Simulation summary

Q: What does rev-vdW-DF2 give for IrCl3 adsorbed on Si-terminated IrSi(011) (axes b < a < c) precovered with 3.8 N(CH3)2 per nm² (surface cell area 1.57 nm²) (remark: the layer rearranges into a higher form than its reference, and a lower one may exist; an adsorbed state may be short-lived; it may split as it lands)?
A: The d_min(Ir–Si), adsorbate Ir to surface Si is 2.22 Å, the shortest bond from adsorbate Ir to surface Ir is 2.73 Å, the d_min(Cl–Si), adsorbate Cl to surface Si is 2.18 Å and the maximum Ir–Cl bond distance in the adsorbate is 2.72 Å.